First-principles data

r2SCAN run on Sc4C2TeSe (space group P-6m2) finished: average Bader volume of Sc = 10.3 Å³, average Bader volume of C = 19.3 Å³, average Bader volume of Te = 31.6 Å³, average Bader volume of Se = 26.7 Å³
r2SCAN+rVV10 run on Ba2Ni2Ge (space group R-3m) finished: plasma energy = 3.45 eV, root-mean-square Fermi velocity = 4.66 ×10⁵ m/s, ρλ = 21.5 ×10⁻¹⁶ Ω m², minimum plasma energy ħω_p = 1.55 eV, maximum plasma energy ħω_p = 4.08 eV, resistivity × MFP along the best axis = 16.0 ×10⁻¹⁶ Ω m²
r2SCAN run on L12 VCo3 finished: Curie temp. = 860 K, mean-field estimate of the ordering temperature = 1050 K, Curie–Weiss temperature = -1620 K, bandwidth of spin-wave excitations = 790 meV
r2SCAN run on La3Ag3Zn8 (space group Immm) (remark: metallic, and in good metals electrons carry most of the heat) finished: Pugh ratio (K/G) = 3.24, longitudinal speed of sound = 3.73 km/s, shear-wave speed cs = 1.74 km/s, Debye velocity = 1.96 km/s, Debye temperature (ΘD) = 216 K, minimum lattice contribution to the thermal conductivity = 0.55 W m-1 K-1
r2SCAN run on DyNi12B6 (space group R-3m) finished: bulk modulus B = 216 GPa
r2SCAN run on Ag5F (space group Cm) finished: resistivity × MFP, worst axis = 24.1 ×10⁻¹⁶ Ω m²
r2SCAN run on Nb2Mn3Pt (space group R-3m) finished: formation enthalpy = -0.3 eV per atom
r2SCAN run on CaPdGa2Al (space group Imm2) finished: D(EF) = 0.37 per eV per atom
r2SCAN run on Sr3Pd3In (space group Cmcm) finished: resistivity × MFP, worst axis = 47.3 ×10⁻¹⁶ Ω m²
r2SCAN+rVV10 run on C16H12FNO5S (space group P-1) finished: formation enthalpy = -0.3 eV per atom
r2SCAN+U run on Ca2CoZrO6 (space group P2_1/c) finished: E(VB) − E(VB−1) in the spin channel of the valence-band maximum = 0.05 eV
r2SCAN+U run on BiCd2FeO6 (space group P2_1/c) finished: distance between the nearest iron and oxygen atoms = 2.00 Å, distance between the nearest bismuth and oxygen atoms = 2.10 Å, distance between the nearest cadmium and oxygen atoms = 2.25 Å
r2SCAN+rVV10 run on Bi3SbAs4 (space group Pm-3m) finished: formation enthalpy = 0.0 eV per atom
r2SCAN run on Cu7Ag (space group Cmmm) finished: Cu 3d PDOS at EF (states/eV/Cu atom) = 0.096, Ag 4d PDOS at EF (states/eV/Ag atom) = 0.054
r2SCAN+U run on RbMnHfF7 (space group Cmcm) finished: abs(m_spin) on Mn (SOC) = 4.31 μB
r2SCAN run on Ag2SnF6 (space group P42/mnm) finished: Vzz(Ag) = -2.07 ×10²¹ V/m², Ag quadrupolar asymmetry parameter ηQ = 0.93, Vzz(Sn) = 2.32 ×10²¹ V/m², Sn quadrupolar asymmetry parameter ηQ = 0.24
r2SCAN run on Mg5Pt6Ga (space group Immm) finished: unscreened plasma energy of the conduction electrons = 6.49 eV, minimum Drude plasma frequency over polarization directions = 5.29 eV, ħω of the lowest plasmon = 17.02 eV, −ε1/ε2 at 633 nm = 0.44, opaque-surface solar absorptance α_sol = 33 %, light transmittance τv of a 10 nm layer = 28 %
r2SCAN run on Co2Ni (space group I4_1/amd) finished: Co 3d orbital occupancy per atom = 7.7, centroid of the occupied Co 3d PDOS (EF = 0) = -2.99 eV, Ni 3d orbital occupancy per atom = 8.8, centroid of the occupied Ni 3d PDOS (EF = 0) = -2.32 eV
r2SCAN run on CaAuZn2Ga (space group Imm2) finished: plasma energy = 6.38 eV, root-mean-square Fermi velocity = 8.35 ×10⁵ m/s, ρλ = 10.6 ×10⁻¹⁶ Ω m², minimum plasma energy ħω_p = 5.87 eV, maximum plasma energy ħω_p = 6.68 eV, resistivity × MFP along the best axis = 9.38 ×10⁻¹⁶ Ω m²
r2SCAN+rVV10 shifted to the HSE06 gap run on C12H24N6O6S4 (space group P-1) finished: long-wavelength refractive index = 1.71, high-frequency dielectric constant = 2.91, n(589 nm) = 1.74, Δn (long-wavelength limit) = 0.183, optical birefringence at 589 nm = 0.216, Abbe number = 28
r2SCAN+rVV10 run on RbLiY2Se4 (space group Cmcm) finished: mh* (∥ c) = 0.66 m₀, a-axis hole effective mass = 1.2 m₀, hole effective mass along the b axis = 2.1 m₀
r2SCAN+rVV10 run on Tl2NpPuSe4 (space group P2/m) finished: net magnetization = 0.0 μ_B/atom
r2SCAN+rVV10 run on UH2Br2 (space group C2/m) finished: average QTAIM charge of U = 2.07 e, average QTAIM charge of H = -0.50 e, average QTAIM charge of Br = -0.53 e
r2SCAN run on V2RhPt8 (space group C2/m) finished: average QTAIM charge of V = 1.38 e, average QTAIM charge of Rh = 0.21 e, average QTAIM charge of Pt = -0.37 e